{"formula": "bare TiN(100)", "case": "reaction [C6H4N3]* + MoO2Cl2 → Cl* + [C6H4N3]MoO2Cl* at a full inhibitor layer of benzotriazole (bound by benzotriazole → C6H4N3* + ½ H2; 5.0 per nm²), less one molecule per cell,, 1.78 nm² cell", "xc": "r²SCAN+rVV10", "remark": "an unconfirmed saddle", "Mo–N distance between the reacting atoms in the transition state [Å]": 3.00, "Cl–Ti distance between the reacting atoms in the transition state [Å]": 3.02, "Mo–Cl distance between the reacting atoms in the transition state [Å]": 2.44, "N–Ti distance between the reacting atoms in the transition state [Å]": 2.32}
{"formula": "monoclinic P21/c HfO₂ doped with 25% Ti on the cation sites", "case": "stress-free, one quasi-random Hf24Ti8O64 cell", "xc": "r²SCAN+rVV10", "mean Z* of Ti [e]": 5.10, "mean Z* of Hf [e]": 5.25, "mean Z* of O [e]": -2.61}
{"formula": "m-zirconium(IV) oxide", "case": "Ge incorporated on the Zr sublattice, charge +1, spin 1/2, about C1 symmetry, nucleus: Zr with 7 O at 2.03 to 2.22 Å, 2.21 Å from the atom with the most spin", "xc": "DD-PBE0 on HSE06 geometries", "remark": "the isotropic part is numerically unsure by about 3 MHz; the isotropic part lacks core polarization", "⁹¹Zr isotropic hyperfine coupling constant [MHz]": 8.98}
{"formula": "a-SiO₂ with 4.1 surface OH sites per nm²", "case": "band of the Si-O stretch of OH bonded to Si (mixed with the motion of the slab's own bonds; the higher in wavenumber of 2 such; one mode per cell) at the reacting site before the step O-H* + SiCl4 → O-SiCl3* + HCl, 1.5 nm² cell", "xc": "r²SCAN+rVV10", "remark": "one small patch, and a learned potential made the glass", "mean length of the bonds involved in the stretch [Å]": 1.620, "Cartesian spring constant between the bonded atoms along the internuclear axis [eV/Å²]": 28.6, "proportion of the band due to the named motion [%]": 66}
{"formula": "surface reaction Ta(CH₃CH(CH₂)CH₃)F₄(ads) → Ta(CH₃C(CH₂)CH₃)F₄(ads) + H(ads) on Al-terminated Al₃Ta(110)", "xc": "RPBE//rev-vdW-DF2", "remark": "the barrier may be too low, as DFT didn't follow the whole path", "ETS − EIS, with the adsorbed reactant as initial state [eV]": 0.62}
{"formula": "HMe-amd adsorbed on Al/Ni-terminated NiAl(110)", "case": "HMe-amd: N,N'-dimethylacetamidine", "xc": "optB88-vdW//rev-vdW-DF2", "remark": "the same calculation in rev-vdW-DF2 missed its lab check", "binding energy to the surface (negative if bound) [eV]": -1.37, "formation energy E_f with respect to gaseous CH₄, NH₃ and H₂ [eV]": 3.12}
{"formula": "solid Ti2(OiPr)6Cl2", "case": "molecular crystal, space group P43212, 4 formula units per primitive cell", "xc": "PBE0-D4//rev-vdW-DF2", "remark": "the same calculation in rev-vdW-DF2 missed its lab check on differences between like compounds; melting and decomposition are ignored; this method overstates metal-organics' vapor pressures, on average over tenfold; a very soft mode may overstate the entropy and pressure", "log10 VP (Pa, 0 °C)": 1.9, "log10 VP (Pa, 25 °C)": 3.4, "log10 VP (Pa, 50 °C)": 4.6, "log10 VP (Pa, 100 °C)": 6.6, "T_sub at a vapor pressure of 1 Torr [K]": 276}
{"formula": "amorphous HfO2 with 6.7 OH per nm²", "case": "reaction OH* + MeSH → SMe* + H2O (MeSH = methanethiol), 1.19 nm² cell", "xc": "HSE06-D3(BJ)//r²SCAN+rVV10", "remark": "not checked against measurements; one patch of a glass that a learned potential made; the product isn't quite the equation's", "reaction energy with the products still adsorbed, referenced to the separated reactants [eV]": -0.56, "reaction energy including product desorption, relative to the separated reactants [eV]": -0.05}